Calculated properties

| crystal | system | method | remark | result |
|---|---|---|---|---|
| bare Ru(0001) | reaction Ru(tmm)(CO)3 → Ru(tmm)(CO)2* + CO* (Ru(tmm)(CO)3 = tricarbonyl(trimethylenemethane)ruthenium) at a full inhibitor layer of ethanethiol (bound by EtSH → C2H5S* + ½ H2; 6.3 per nm²), less one molecule per cell,, 1.57 nm² cell, gas at 10 Pa | transition-state theory on rev-vdW-DF2//r²SCAN+rVV10 | not checked against measurements; from a constrained structure, not a true saddle; the inhibitors move aside, over an unknown barrier; the top may be a constrained point on the way into the layer; with estimated vibrations | activation energy of the reaction from the adsorbed state, from the local Arrhenius slope at 250 °C 2.07 eV; log10 k<sub>fwd</sub> (k<sub>fwd</sub> in s⁻¹, adsorbed reactant) at 250 °C -7.1; log₁₀ of the forward reaction rate per surface site (s⁻¹) at 250 °C, back reaction ignored -17.9 |
| gas-phase dissociation InMe(iPr)⁺ → InMe + iPr⁺ | - | ωB97M-V//ωB97X-D3(BJ) | not checked against measurements | dissociation energy (T = 0 K) 2.25 eV |